Calculated properties

- CsRbGd2O4 (space group Pmmn): r2SCAN atomic volume 18.4 Å^3/atom
- LiB6N4 (space group P-3m1): r2SCAN atomic volume 9.3 Å^3/atom
- WSi2N4 (space group P63/mmc): r²SCAN+rVV10 atomic volume 10.2 Å^3/atom
- Mo6Ti13N21 (space group P-31m, trigonal): r2SCAN atomic volume 9.9 Å^3/atom
- YCu2Al3 (space group P6/mmm): r2SCAN atomic volume 16.4 Å^3/atom
- Mo3N4 (space group R-3m): r²SCAN+rVV10 atomic volume 9.7 Å^3/atom
- NiLaSi2 (space group Cmcm, orthorhombic): r2SCAN atomic volume 18.0 Å^3/atom
- TcSi24O47 (space group P1, triclinic): r2SCAN atomic volume 12.8 Å^3/atom
- Sn2CoLi3O8 (space group P-1, triclinic): r2SCAN atomic volume 10.9 Å^3/atom
- CoNdSiF (space group P4/nmm, tetragonal): r2SCAN atomic volume 15.7 Å^3/atom
- AlBe3CuO5 (space group R-3m, rhombohedral): r2SCAN atomic volume 8.0 Å^3/atom
- Ti5NaO4 (space group P63/mmc, hexagonal): r²SCAN+rVV10 atomic volume 11.4 Å^3/atom
- HfSi2N4 (space group R-3m, rhombohedral): r2SCAN atomic volume 11.2 Å^3/atom
- V2Sc2C3 (space group C2/m, monoclinic): r2SCAN atomic volume 12.3 Å^3/atom
- AlTiRu2 (space group P4/mmm, tetragonal): r2SCAN atomic volume 13.8 Å^3/atom
- Ni2In2O7 (space group P-1): r2SCAN atomic volume 13.0 Å^3/atom